First-principles data

At the r2SCAN+rVV10 level, suredaite (PbSnS3) shows a net spin moment of 0.00 μB/atom. According to r2SCAN+U, NaLiV2O4 in C2/m, monoclinic has a net spin moment of 0.00 μB/atom.